Crystal; Space group; Theory; Mean atomic volume [Å^3/atom]
Nb3MoRu2; P4/mmm; SevenNet-0 (machine-learned potential); 16